We ran PBEsol ΔSCF on r²SCAN+rVV10 geometries on a surface Ni atom (bonded to 6 Al and 4 Ni, and to Mg of the adsorbate; 0.1 Å below the adsorbate-free surface's top heavy atom; one of 2 alike) beside adsorbed MgCp2 (with a ligand detached from its metal) on bare NiAl(110) (coverage 1.08 per nm²) (remark: its lab check passed, but had no case like this; partly dissociated, with a bond stretched by over 18%) and found that its Ni 2p3/2 core-level binding energy relative to EF (calibrated against one experimental peak) is 852.67 eV and its ΔEB(Ni 2p3/2) relative to the substrate line is -0.20 eV.

We ran r²SCAN ΔSCF on r²SCAN+rVV10 geometries on a surface Ni atom (bonded to H and 5 Si, and to Si of the adsorbate; 0.1 Å above the adsorbate-free surface's top heavy atom) beside intact adsorbed SiH2(NHtBu)2 on clean (010)-oriented NiSi surface (Pnma convention, b shorter than a and c) (adsorbate coverage of 0.44 per nm²) (remark: its lab check passed, but had no case like this; the thin slab distorts; the surface is metastable, as it has a lower form; its calibration, in a metal, may not carry over) and found that its Ni 2p3/2 core-level binding energy relative to EF (calibrated against one experimental peak) is 853.46 eV.

When a Ni atom (bonded to 4 C, and to 2 Al and 2 Ru of the surface) of intact adsorbed NiCp2 on bare RuAl(110) (coverage 1.00 per nm²) is calculated with PBEsol ΔSCF on r²SCAN+rVV10 geometries (remark: its lab check passed, but had no case like this; partly dissociated, with a bond stretched by over 18%; its calibration, in a metal, may not carry over; less sure for a transition metal in a compound), the Ni 2p3/2 core-level binding energy relative to EF (calibrated against one experimental peak) is 852.49 eV.

When a Ni atom (bonded to 4 C, and to 3 Cu of the surface) of intact adsorbed Ni(CO)4 on pristine Cu(111) (adsorbate coverage of 1.14 per nm²) is calculated with PBEsol ΔSCF on r²SCAN+rVV10 geometries (remark: its lab check passed, but had no case like this; its calibration, in a metal, may not carry over; less sure for a transition metal in a compound), the Ni 2p3/2 core-level binding energy relative to EF (calibrated against one experimental peak) is 854.25 eV.